First-principles data

| Crystal | System | Theory | Remark | Electron affinity [eV] |
|---|---|---|---|---|
| HgBiSeS2 | sheet | PBEsol | - | 4.32 |
| HfPtS2Se2 | two-dimensional crystal, biaxial in-plane strain ε = +3.2% | PBE0@PBE | doubtful | 4.75 |
| MgCdCl4 | two-dimensional crystal | PBEsol | - | 3.60 |
| WS2 | two-dimensional crystal, biaxial in-plane strain ε = -2% | PBE | - | 3.68 |
| Mo2SSe3 | sheet, +0.8% uniaxial strain along a shortest lattice vector | HSE06@PBE | doubtful | 3.31 |
| ZrTiSn2S8 | sheet | r2SCAN | - | 5.75 |
| CdHgI4 | two-dimensional crystal | HSE06 | - | 4.72 |
| GeCrTe3 | two-dimensional crystal, biaxial in-plane strain ε = +4% | r2SCAN | - | 4.70 |
| Sb2Se2Te | two-dimensional crystal, biaxial in-plane strain ε = +1.5% | PBEsol | doubtful | 5.02 |
| Cd3ZnF8 | two-dimensional crystal | HSE06@PBE | - | 4.20 |
| SnGeSeTe | two-dimensional crystal | rev-vdW-DF2 | doubtful | 4.35 |
| CrCl3 | two-dimensional crystal | SCAN | - | 4.49 |
| Sb2Te2Se | two-dimensional crystal, biaxial in-plane strain ε = +4% | HSE06@PBE | - | 4.32 |
| Bi2ScIn3Sb2Te12 | two-dimensional crystal, biaxial in-plane strain ε = -1.5% | HSEsol | doubtful | 5.01 |
| Sn2Ge2P2IBr | sheet, +1.5% biaxial strain in its plane | PBEsol | doubtful | 4.37 |
| WMoO6 | two-dimensional crystal | PBE | doubtful | 7.29 |